DFT results

When Sc₃Zn₂CdGa₃O₁₂ (space group No. 8) (-3% uniaxial deformation along [010], cell otherwise fixed) is calculated with HSE, the computed Eg (direct) is 3.990 eV.

We ran r²SCAN on BeSc₂P₂Se (space group No. 187) and found that its mean atomic volume is 22.3 Å³ per atom.